First-principles data

a free-standing (110) film of 6 cation layers cut from tetragonal (P42/nmc) HfO2, indexed on a 3.6 × 3.6 × 5.2 Å cell, 2×1 cell, bare, held to its symmetry by LDA on r2SCAN+rVV10 geometries (remark: not checked against measurements; keeps its phase only while its symmetry is held) → γ_surf (mean of both faces) 2.3 J m⁻², energy with respect to the bulk monoclinic (P21/c) phase 724.5 meV per cation, absolute difference in E_vac between the top and bottom surfaces 0.00 eV
face-centered cubic Ir(100) with randomly deposited, annealed O at an areal density of 7.6 atoms/nm², average of 2 samples, 118 Å² surface supercell by PBEsol + spin-orbit coupling + Boltzmann transport (remark: the same calculation in r2SCAN missed its lab check) → 1 − p, with p the Fuchs specularity parameter (0 for specular reflection) 0.710, thickness-normalized surface resistivity contribution, Δρ·t per surface, thick film 5.46 μΩ cm nm
bare W(110), tricarbonyl(trimethylenemethane)ruthenium adsorbed on a full inhibitor layer of acetic acid (bound by AcOH → C2H3O2* + ½ H2; 7.4 per nm²), less one molecule per cell,, 1.48 nm² cell by optB88-vdW//r2SCAN+rVV10 (remark: not checked against measurements) → molecular adsorption energy (negative if bound) -0.41 eV
substitutional chlorine impurity (Cl_O) in an amorphous oxide of In and Ga in the atomic ratio 1:5, at an O site with original bond lengths of 1.85 and 1.86 Å (Ga–O) and 2.18 Å (In–O) by HISS (remark: a learned potential made the glass; not checked against measurements; one site in one model; includes a lasting rearrangement of the glass) → (+1/-1) transition level below the conduction band -0.30 eV
O-precovered Ru(10-15) (14.8 O per nm²) with adsorbed CCC, lateral cell area: 1.35 nm² by rev-vdW-DF2 (remark: the layer rearranges into a higher form than its reference, and a lower one may exist; the search may have missed a lower arrangement of the layer) → q_ads (Bader) -0.82 e, work function shift upon adsorption 0.25 eV, highest harmonic wavenumber of the adsorbate 1798 1/cm
clean cubic TaN(100) in a distorted geometry, Hf atom (bonded to 4 Cl, and to N of the surface) of intact adsorbed HfCl4, areal coverage of 0.65 per square nanometer by r2SCAN on r2SCAN+rVV10 geometries (remark: the thin slab distorts; the surface is metastable, as it has a lower form) → initial-state Bader charge of Hf (no core hole) 1.94 e, Bader charge of Hf with the core hole (hole charge included) 1.60 e, gain in QTAIM electron population of the adsorbate due to the core hole (exaggerates the charge transfer) 1.22
In-Ga-Zn oxide (amorphous, 1:2:1 metal atomic ratio), O atom (bonded to 2 Ga and 1 Zn; 3.11 Å from the defect) at an O vacancy holding two H (charge +2; as one H on metal and a hydroxyl; the missing O was bonded to 1 Ga and 3 Zn; nearest metals Zn at 1.8 Å, Zn at 1.9 Å, Zn at 2.1 Å, Ga at 2.4 Å and In at 3.4 Å) by r2SCAN (remark: not checked against measurements; a learned potential made the glass; without the cell's charged background, about 0.2 eV higher per unit of positive charge; with the core hole its sign may differ) → initial-state O 1s core-level shift (CLS) from the mean O binding energy in the defect-free film -0.11 eV, initial-state chemical shift of the O 1s XPS binding energy from the same atom's defect-free value 0.53 eV
amorphous InGaZnO4, O atom (bonded to 2 Ga and 1 Zn; 3.53 Å from the defect) at an O vacancy (charge 0; the missing O was bonded to 1 In and 3 Ga; nearest metals Ga at 1.8 Å, Ga at 2.3 Å, Ga at 2.3 Å, In at 2.4 Å and Ga at 3.6 Å) by r2SCAN (remark: such values missed their lab check; a learned potential made the glass; it may ionize in a larger cell) → ¹⁷O QCC (C_Q) 5.46 MHz, quadrupole asymmetry parameter η 0.51
the reaction CHCH(C)O* → CHCHO* + C* on Mo(111) by RPBE//rev-vdW-DF2 (remark: not checked against measurements) → energy change of the surface reaction, each species adsorbed on its own -0.07 eV
aqueous equilibrium [NbO(OH)4(H2O)]⁻ + H3PO4 ⇌ [NbO(HPO4)(OH)2(H2O)]⁻ + 2 H2O, ligand, in any protonation state: phosphate by ωB97M-V/C-PCM//B3LYP-D4 with no outer waters (remark: not checked against measurements, and ωB97M-V/SMD's mean absolute error on binding constants is 8.1 log units) → log K at 25 °C 14.6
CH adlayer on the Co/Si-terminated CoSi(100) surface, lateral cell area: 1.17 nm² by rev-vdW-DF2 (remark: lies above a mixture of thinner and denser layers in rev-vdW-DF2) → work function at a coverage of 8.5 per nm² 3.95 eV, average net Bader charge on each adsorbate at 8.5 nm^-2 -1.43 e
single He atom on freestanding 1L h-BN with one V_B defect by HSE06-D3(BJ) on r2SCAN+rVV10 geometries (remark: r2SCAN+rVV10 missed its lab check on the few such cases measured) → physical adsorption energy (negative = energetically favorable) -0.019 eV